Task: estimate the DFT-r2SCAN result for SrCu2Ga8 (105) [I4/mmm, #139].
Answer: surface energy per unit area 0.9 J/m²

Q: What does DFT-HSE06 give for HfOS [R-3m]?
A: The calculated Eg is 3.4 eV.

Q: What does DFT-r2SCAN give for SnGe [R-3m, #166]?
A: The mass per unit volume is 5.50 g/cc, the E_hull (compound itself excluded from the hull) is 26 meV/atom and the N(EF) is 0.01 per eV per atom.

Q: What does DFT-PBEsol give for Hf3TiB4N2 [P-6m2, #187]?
A: The cell volume per atom is 10 Å³ per atom.

Q: What does DFT-r2SCAN give for SrAg4Au [P-6m2, #187]?
A: The bulk modulus is 77 GPa.

Q: What does HSE06, with a core hole and no reference give for In3TaO6 [P312, #149] (element: O)?
A: The average O 1s binding energy (HSE06, core hole) is 527.49 eV.

Q: What does r²SCAN+rVV10 give for CuAu I?
A: The magnetic moment is 0.0 μB/atom.

Q: What does r²SCAN+rVV10 give for TaV2Se6 [P-31m, #162]?
A: The maximum local magnetic moment is 1.54 μB, the saturation magnetization is 0.18 T, the magnitude of the spin polarisation of the Fermi-level density of states is 84 % and the energy gain of the FM state over the most stable alternative spin configuration is 9 meV per magnetic atom.

Task: estimate the DFT-HSE06 result for LiZnGaGeP2S2 [P-4, #81].
Answer: calculated direct band gap 2.17 eV, mass per unit volume 3.52 g/cc and E_hull (compound itself excluded from the hull) 28 meV/atom

Task: estimate the Ziman's formula (on r²SCAN's electron-phonon coupling, with PBEsol's spin-orbit correction) result for Hf3B4N [R-3m] (spin-orbit: if heavy).
Answer: temperature coefficient of the phonon-limited resistivity at 300 K (r2SCAN, with any spin-orbit correction) 0.464 % per K

Task: estimate the MPB, on r²SCAN with the gap of HSE06 result for Ge2W2Mo3N4Te6S2 [P3].
Answer: minimum waveguide pitch (two guides, λ = 1550 nm) 942 nm

Task: estimate the DFT-r2SCAN result for NbIn4 [Im-3m, #229] (remark: the magnetic order is undecided).
Answer: magnetic moment 0.0 μB/atom

Q: What does DFT-HSE06 give for Tl2Cu2SiSe4 [Ibam]?
A: The enthalpy of formation is -0.5 eV/atom.

Q: What does DFT-r2SCAN give for MoRe3B4 [P3m1, #156]?
A: The cell volume per atom is 11 Å³ per atom.

Task: estimate the DD-r²SCANH with spin-orbit coupling result for Ag2Al2Se3S [C2, #5].
Answer: DD-r2SCANH minimum direct gap minus fundamental gap 0.00 eV

Q: What does DFT-HSE06 give for CdAlAsSe [R3m, #160]?
A: The calculated direct band gap is 1.94 eV and the mass per unit volume is 4.78 g/cc.